DFT results

We ran r²SCAN on Ir2 Pt1 Sc4 [R-3m] and found that its nearest-neighbour bond length d(Sc–Ir) is 2.73 Å and its nearest-neighbour bond length d(Sc–Pt) is 2.81 Å.